Crystal & Space group & Functional & Remark & Result \\
\hline
TaMoSe$_{3}$Cl & P3m1 & r2SCAN+D4 & or more & maximum directional electron effective mass 50 m_0; hole effective mass in the heaviest direction 50 m_0 \\
RbBiMo$_{2}$O$_{8}$ (rubidium bismuth molybdate) & Pccm & r²SCAN & or more & maximum directional electron effective mass 50 m_0; hole effective mass in the heaviest direction 50 m_0 \\
ZnWO2Cl4 & I-4m2 & r2SCAN+D4 & or more & maximum directional electron effective mass 50 m_0 \\
LaMg$_{2}$I$_{7}$ & C2/m & a calculation of effective masses (r2SCAN on HSE06+D3's structure, without spin-orbit coupling) & or more & maximum directional electron effective mass 50 m_0 \\
CsBa$_{2}$Nb$_{3}$O$_{10}$ & P4/mmm & r²SCAN & or more & maximum directional electron effective mass 50 m_0; hole effective mass in the heaviest direction 50 m_0 \\
Zr$_{2}$N$_{2}$ICl & Pmmn & r2SCAN+rVV10 & or more & maximum directional electron effective mass 50 m_0; hole effective mass in the heaviest direction 50 m_0 \\
LuMg$_{4}$O$_{4}$N & I4/mmm & a calculation of effective masses (r2SCAN on HSE06's structure, without spin-orbit coupling) & or more & maximum directional electron effective mass 50 m_0; hole effective mass in the heaviest direction 50 m_0 \\
Mn$_{3}$Cl$_{8}$ & P2 & r2SCAN+rVV10 & or more & maximum directional electron effective mass 50 m_0; hole effective mass in the heaviest direction 50 m_0 \\
ZnIn$_{2}$ZrS$_{5}$ & P3m1 & r2SCAN+rVV10 & or more & maximum directional electron effective mass 50 m_0; hole effective mass in the heaviest direction 50 m_0 \\
Ba$_{16}$Re$_{6}$O$_{37}$ & C2/m & r²SCAN & or more & maximum directional electron effective mass 50 m_0; hole effective mass in the heaviest direction 50 m_0 \\
Mg3ScO3N & P4/nmm & a calculation of effective masses (r2SCAN on HSE06's structure, without spin-orbit coupling) & or more & maximum directional electron effective mass 50 m_0; hole effective mass in the heaviest direction 50 m_0 \\
KMo$_{2}$SbO$_{8}$ & P$\bar{1}$ & r²SCAN & or more & maximum directional electron effective mass 50 m_0 \\